{"compound": "strontium orthovanadate", "space_group": "R-3c", "observed": "Sr3V2O8 (rhombohedral, R-3m): optical gap = 3.85 eV (fundamental absorption boundary, optical absorption)", "method": "hybrid DFT (HSE06)", "computed direct gap Eg^dir [eV]": 5.37}
{"compound": "SrCaZr₂O₆", "space_group": "R-3", "method": "DFT (r2SCAN)", "density [g/cm³]": 4.71, "energy relative to the most stable decomposition products [meV per atom]": 45, "cohesive energy per atom [eV per atom]": 6.78}
{"compound": "Ta₂VN₅ (0 2 3) surface", "space_group": "Cmcm", "method": "DFT (r2SCAN)", "surface energy per unit area [J/m²]": 0.96}
{"compound": "Pd2Ta5Mo2N6", "space_group": "P63/mmc", "method": "r2SCAN+rVV10", "density [g/cm³]": 13.37, "energy relative to the most stable decomposition products [meV per atom]": 33, "cohesive energy per atom [eV per atom]": 7.12, "electronic density of states at the Fermi level N(EF) [per eV per atom]": 0.19}
{"compound": "Al₂TeSe₂ (1 1 0) surface", "space_group": "Cc", "method": "r2SCAN+rVV10", "remark": "may be polar", "surface energy per unit area [J/m²]": 0.44}
{"compound": "BaCuSi (1 0 0) surface", "space_group": "P2₁3", "method": "r2SCAN+rVV10", "WF [eV]": 2.97}
{"compound": "Al3MoO6", "space_group": "R32", "method": "r2SCAN+U", "formation enthalpy [eV per atom]": -3.00}
{"compound": "alpha-SrSiO3", "space_group": "C2/c", "observed": "formation enthalpy = -1601 kJ/mol (298 K)", "method": "DFT (r2SCAN)", "formation enthalpy [eV per atom]": -3.27}
{"compound": "Co₂GaSnGe", "space_group": "P3m1", "method": "DFT (r2SCAN)", "cell volume per atom [Å³/atom]": 14.7}
{"compound": "Ir₃O₆(O₂)", "space_group": "P2₁/c", "system": "(1 0 0) surface, slab: large", "method": "DFT (r2SCAN)", "r²SCAN adsorption energy of H₂O [eV]": -0.24}
{"compound": "PbZn(BO₃)₂", "space_group": "P2₁/c", "method": "DFT (r2SCAN)", "formation enthalpy [eV per atom]": -1.91}
{"compound": "Co₁₆SbO₃(TeO₃)₇F₁₆", "space_group": "Pm", "method": "r2SCAN+U", "cell volume per atom [Å³/atom]": 12.5}
{"compound": "Sc₆Hf₈N₁₅", "space_group": "I4/m", "method": "DFT (r2SCAN)", "cell volume per atom [Å³/atom]": 11.8}
{"compound": "Zn₁₁InTe₈Se₄", "space_group": "P1", "method": "r2SCAN+rVV10", "cell volume per atom [Å³/atom]": 26.8}
{"compound": "blossite (copper pyrovanadate)", "system": "(1 1 0) surface", "method": "DFT (r2SCAN)", "surface energy per unit area [J/m²]": 0.49}
{"compound": "Ni2Zn3Sn2", "space_group": "P63/mmc", "system": "(0001) surface, no spin", "method": "DFT (r2SCAN)", "surface energy per unit area [J/m²]": 0.82}
{"compound": "Ni2Cu2Zn3Ge", "space_group": "P4/mmm", "method": "hybrid DFT (HSE06)", "computed band gap Eg [eV]": 0.00}
{"compound": "tantalum pentoxide (1 0 0) surface", "space_group": "C2/m", "method": "DFT (r2SCAN)", "surface energy per unit area [J/m²]": 0.82}
{"compound": "(NH4)8(BrO4)(IO4)7", "space_group": "C2", "method": "HSE06+D3", "density [g/cm³]": 3.04}
{"compound": "Ba₂ScGaSnO₃ (1 0 0) surface", "space_group": "P4/nmm", "method": "DFT (r2SCAN)", "surface energy per unit area [J/m²]": 0.68}
{"compound": "W₂Be₃Si (11-20) surface", "space_group": "P6₃/mmc", "method": "DFT (r2SCAN)", "WF [eV]": 4.92}
{"compound": "Mo₄SiSe₈ (3 1 1) surface", "space_group": "F-43m", "method": "r2SCAN+rVV10", "surface energy per unit area [J/m²]": 0.76}
{"compound": "InAlP₂", "space_group": "Pna2₁", "method": "r2SCAN+rVV10", "cell volume per atom [Å³/atom]": 22.8}
{"compound": "Zr₂Fe₃Ni", "space_group": "P6₃/mmc", "method": "DFT (r2SCAN)", "formation enthalpy [eV per atom]": -0.20}